compound & system & functional & remark & log10[uptake rate on Mo(110) / uptake rate on Si$_3$N$_4$] at 150 °C & log10[uptake rate on Mo(110) / uptake rate on Si$_3$N$_4$] at 250 °C & log10[uptake rate on Mo(110) / uptake rate on Si$_3$N$_4$] at 350 °C \\
\hline
adsorbate-free Mo(110) against non-crystalline Si$_3$N$_4$ with 4.3 NH$_2$ and 4.3 NH per square nanometre & initial uptake of Mo(CO)6 after the inhibitor hexafluoroacetylacetone (enol) (100 Pa; a layer with a one-molecule gap in each cell wherever it stays), precursor pressure of 10 Pa & transition-state theory on optB88-vdW//r2SCAN+rVV10 (no better than guessing on published processes) & r2SCAN+rVV10 missed its lab check on sticking probabilities; first steps on ideal surfaces, not a film's selectivity; one patch of a glass that a learned potential made; the slab has a lower form; this approach missed its lab check on selectivity; uptake on Mo(110) is rough & 11.5 & 9.2 & 7.4 \\